Simulation summary

We ran DFT-r2SCAN on orthorhombic Bi₂TiO₅ (Cmc2₁) and found that its Froehlich coupling parameter of the electron polaron is 2.17, its electron polaron binding energy is 114 meV, its electron effective mass including polaronic renormalisation is 0.87 m0, its valence-band Fröhlich constant is 4.03, its hole polaron binding energy is 215 meV and its ⟨ħω_LO⟩ is 51 meV.

We ran DFT-r2SCAN on pyrite-type platinum diarsenide and found that its Froehlich coupling parameter of the electron polaron is 0.051, its electron polaron binding energy is 1.3 meV, its electron effective mass including polaronic renormalisation is 0.14 m0, its valence-band Fröhlich constant is 0.065, its hole polaron binding energy is 1.7 meV and its hole polaron effective mass is 0.21 m0.

We ran DFT-r2SCAN on monoclinic NaSr₄Sb₃O₁₂ (P2₁/c) and found that its Froehlich coupling parameter of the electron polaron is 2.32, its electron polaron binding energy is 143 meV, its electron effective mass including polaronic renormalisation is 0.78 m0, its valence-band Fröhlich constant is 5.54 and its ⟨ħω_LO⟩ is 60 meV.

When triclinic NaLuP₂S₆ (P1̄) is calculated with DFT-r2SCAN, the Froehlich coupling parameter of the electron polaron is 2.85, the electron polaron binding energy is 68 meV, the electron effective mass including polaronic renormalisation is 2.0 m0 and the ⟨ħω_LO⟩ is 23 meV.